DFT results

Within RPBE//rev-vdW-DF2, the reaction Mo((CH3)3CN)2(N(CH3)2)* → Mo((CH3)3CN)(N(CH3)2)* + (CH3)3CN* on Mo(111) is found to have an activation energy from the adsorbed reactant of 0.20 eV.

the reaction Ru(dmpd)2* → Ru(dmpd)* + dmpd* on Ru(10-15) (dmpd: 2,4-dimethylpentadienyl) was studied in r2SCAN+rVV10//rev-vdW-DF2 (remark: the same calculation in rev-vdW-DF2 missed its lab check; DFT didn't follow the whole path), where its activation energy from the adsorbed reactant equals 0.22 eV and its E_TS relative to the gas-phase reactant equals -5.12 eV.